First-principles data

1. the gas-phase reaction Ga(OtBu) → Ga(OH) + Me2C=CH2: transition-state theory on ωB97M(2)//PBE0-D3(BJ) (remark: not checked against measurements) lg(k∞/s⁻¹) at T = 200 °C -14.9, lg(k∞/s⁻¹) at T = 300 °C -9.9, lg(k∞/s⁻¹) at T = 400 °C -6.4
2. gas-phase reaction B(OEt)3 → BH(OEt)2 + MeCHO: transition-state theory on r2SCAN-D4//PBE0-D3(BJ) (remark: not checked against measurements) lg(k∞/s⁻¹) at T = 200 °C -16.2, lg(k∞/s⁻¹) at T = 300 °C -11.0, lg(k∞/s⁻¹) at T = 400 °C -7.2